{"formula": "Ag2MoBr6", "sg": "R-3", "xc": "r2SCAN+rVV10", "density [g/cm³]": 5.50, "energy above competing phases [meV/atom]": 4, "cohesive energy [eV/atom]": 2.90, "states at Fermi level [per eV per atom]": 0.45}
{"formula": "BaTm2O4", "sg": "No. 62", "xc": "DFT-r2SCAN", "remark": "4f moments left out", "net magnetic moment [μB per atom]": 0.00}
{"formula": "ThNi2Si2", "sg": "No. 129", "case": "(103)-oriented surface, without spin polarization", "xc": "DFT-r2SCAN", "work function [eV]": 3.98}
{"formula": "SnV3O8", "sg": "No. 3", "xc": "DFT-HSE06", "calculated band gap [eV]": 1.26}
{"formula": "Y4Sb3Se", "sg": "No. 65", "case": "(010)-oriented surface", "xc": "DFT-r2SCAN", "adsorption energy of whole NH3 in r2SCAN [eV]": -1.02}
{"formula": "Bi3SbTe6", "sg": "P21/m", "case": "Te on Bi's site", "xc": "the study of a defect in HSE06 (with r2SCAN+rVV10's lattice and size correction)", "defect's donor level by HSE06, below the conduction-band bottom [eV]": 0.16, "defect's acceptor level by HSE06, above the valence-band top [eV]": 0.80, "defect's deepest level by HSE06, from the nearer band edge [eV]": 0.16}
{"formula": "In7V8WO28", "sg": "No. 5", "xc": "DFT-r2SCAN", "density [g/cm³]": 5.25, "energy above competing phases [meV/atom]": 70, "cohesive energy [eV/atom]": 5.46, "states at Fermi level [per eV per atom]": 0.12}
{"formula": "antimony selenoiodide (SbSeI)", "sg": "No. 62", "case": "(101)-oriented surface", "xc": "the study of adsorption in HSE06+D4 (starting from r2SCAN+rVV10's structures)", "adsorption energy of CO by HSE06+D4 [eV]": -0.20}
{"formula": "MnSiO3", "sg": "P21/c", "case": "(010) surface", "xc": "r2SCAN+U", "surface energy [J/m²]": 0.91}
{"formula": "Mn3Al5", "sg": "I4/mmm", "case": "neutral Mn vacancy, Mn-rich", "xc": "DFT-r2SCAN", "formation energy [eV]": 1.44}
{"formula": "germanium (Ge)", "xc": "DFT-HSE06", "complexity factor of the holes in HSE06": 1.9, "hole mass in HSE06, in the lightest direction [mₑ]": 0.26, "hole mass in HSE06, in the heaviest direction [mₑ]": 0.26, "least vertical distance from the holes' band to the next, near its edge, in HSE06 [eV]": 0.00, "assured complexity factor of the holes in HSE06": 1.9, "assured density-of-states mass of the holes in HSE06 [mₑ]": 0.39}
{"formula": "NaFeSnO4", "sg": "Pmc21", "case": "(010) surface", "xc": "r2SCAN+U", "surface energy [J/m²]": 0.86}
{"formula": "MgZn2Te3", "sg": "No. 9", "xc": "DFT-r2SCAN", "calculated least direct gap [eV]": 2.15}
{"formula": "TiAsTe", "sg": "No. 71", "xc": "r2SCAN+rVV10", "elongation of the equilibrium shape": 1.18, "flatness of the equilibrium shape": 1.69, "share of the equilibrium shape on its main form of face [%]": 58, "mean surface energy of the equilibrium shape [J/m²]": 0.78, "formation energy of a 5 nm particle [eV per atom]": -0.655, "sphericity of the equilibrium shape": 0.84}
{"formula": "Sc2SiTe", "sg": "R-3m", "xc": "r2SCAN+rVV10", "bulk modulus [GPa]": 74}
{"formula": "Sr2CaRh", "sg": "Pnma", "xc": "DFT-r2SCAN", "shear modulus [GPa]": 13, "Young's modulus [GPa]": 34}